At the r²SCAN level, intermetallic Hf3Ti4Sn2 in C2/m shows a formation energy of -0.23 eV per atom. At the r²SCAN level, LaCo2Sn2 in P4/nmm shows a calculated electronic band gap of 0.00 eV. At the r2SCAN shifted to the HSE06 gap level, BaLaMnN4 (barium lanthanum manganese nitride) in P21/m shows a calculated E_onset − Eg of 0.11 eV, a direct absorption onset at α = 10 μm⁻¹ of 2.57 eV, a direct optical absorption coefficient α at λ = 589 nm of 0.00 per μm and a theoretical maximum power conversion efficiency of a 0.5 μm thick solar cell from direct absorption of 17.7 %. At the r2SCAN+rVV10 level, CaAgSeI in R-3m shows a density-of-states mass of conduction electrons of 0.36 m₀, an effective DOS Nc (T = 300 K) of 5.5e+18 per cm³, an energy separation between the two lowest conduction bands of 0.94 eV, a hole effective mass mp* of 1.1 m₀, a density of states effective mass of holes of 2.8 m₀ and a valence-band effective DOS at 300 K of 1.2e+20 per cm³. According to r2SCAN+rVV10 shifted to the HSE06 gap, YCu2ScTe4 in P2/m has a calculated E_onset − Eg of 0.84 eV, a direct absorption onset at α = 10 μm⁻¹ of 1.82 eV, a direct optical absorption coefficient α at λ = 589 nm of 26 per μm and a theoretical maximum power conversion efficiency of a 0.5 μm thick solar cell from direct absorption of 12.4 %. According to r2SCAN+rVV10, Rb2PbBr4 in Pbam has a Pb–Br nearest-neighbor distance of 2.98 Å and a Rb–Br nearest-neighbor distance of 3.36 Å. According to HSE06, Fe6O7F5 in Pm has a calculated min. direct gap of 2.09 eV. According to r2SCAN+rVV10, LiRaP in Pnma has a Bader volume averaged over Li sites of 4.0 Å³, a Bader volume averaged over Ra sites of 33.6 Å³ and a Bader volume averaged over P sites of 44.6 Å³. According to r²SCAN, Hf4C3As in P63/mmc has a mean atoms-in-molecules (AIM) charge on Hf of 1.96 e, a mean atoms-in-molecules (AIM) charge on C of -2.15 e and a mean atoms-in-molecules (AIM) charge on As of -1.40 e. According to r2SCAN+U+rVV10, MnPb2O2Cl2 in C2/m has an average volume per atom of 20.4 Å^3/atom. According to r2SCAN+rVV10, Ag4GeTe4 in Cmcm has a Ge–Te nearest-neighbor distance of 2.62 Å and an Ag–Te nearest-neighbor distance of 2.74 Å. According to r²SCAN, Ag2SnAsSe4 in P1 has a C11 of 47.9 GPa, a C12 of 32.5 GPa, a C13 of 24.6 GPa, a C22 of 66.3 GPa, a C23 of 29.2 GPa and a C33 of 63.7 GPa. At the r2SCAN shifted to the HSE06 gap level, Li5NpN4 (lithium neptunium nitride) in Immm shows a refractive index at 589 nm for light polarized along a of 3.68, a refractive index along the b axis at 589 nm of 2.63 and a nc(589 nm) of 2.95. According to HSE06, Hg2LiIO6 in R-3 has a calculated min. direct gap of 2.18 eV, a calculated band gap with SOC of 2.10 eV and a calculated SOC-corrected minimum direct gap of 2.10 eV. At the r²SCAN level, La2NTeF in I-4m2 shows a number of electrons in occupied 5s states per Te atom of 1.7, a Te 5s-band center vs. VBM (occupied states) of -9.98 eV, a number of electrons in occupied 5p states per Te atom of 4.7, a Te 5p-band center vs. VBM (occupied states) of -1.57 eV, a number of electrons in occupied 2p states per F atom of 5.3 and a F 2p-band center vs. VBM (occupied states) of -6.96 eV. At the r²SCAN level, intermetallic Mg4Pt3Zn in I4/mmm shows a plasma frequency of 6.29 eV, a Fermi-surface rms average of vF of 9.06 ×10⁵ m/s, a resistivity–mean free path product (ρλ) of 12.0 ×10⁻¹⁶ Ω m², a lowest Drude plasma frequency of 5.96 eV, a maximum plasma frequency of 6.90 eV and a ρλ product along the best axis of 10.7 ×10⁻¹⁶ Ω m². According to r²SCAN, W3Fe3C in Fd-3m has an EFG Vzz (W) of -15.5 ×10²¹ V/m², a W-site field-gradient asymmetry parameter of 0.94, an EFG Vzz (C) of -0.12 ×10²¹ V/m² and a C-site field-gradient asymmetry parameter of 0.00. According to r2SCAN+rVV10, Cs2Li2PuS4 in C2/m has an average volume per atom of 25.7 Å^3/atom. According to r2SCAN+rVV10, Sr5Ge2P6 in Pbam has a hull distance of 48 meV atom⁻¹, an atomisation energy per atom of 4.02 eV per atom and a D_calc of 3.88 g/cc. According to HSE06, K3MgMn2Cl9 (potassium magnesium manganese chloride) in P-3m1 has a calculated electronic band gap of 5.46 eV. According to r2SCAN+rVV10, LaSrPS in R3m has an average volume per atom of 27.8 Å^3/atom. At the r²SCAN level, Na3ScB2O6 in P21/c shows a me* at 12° from c of 0.44 m₀, an electron mass parallel to the b-axis of 0.82 m₀ and a me* (12° from a*) of 0.86 m₀. According to r²SCAN, TaNbZn2 in P4/mmm has a magnitude of the Nb quadrupole coupling constant of 55.0 MHz, a highest-frequency Nb NQR line of 9.16 MHz, an EFG Vzz (Zn) of -5.08 ×10²¹ V/m², a Zn-site field-gradient asymmetry parameter of 0.00, a magnitude of the Zn quadrupole coupling constant of 15.0 MHz and a highest-frequency Zn NQR line of 4.50 MHz. At the HSE06 level, Ti2MnSe2S2 in C2/m shows a calculated min. direct gap of 0.63 eV.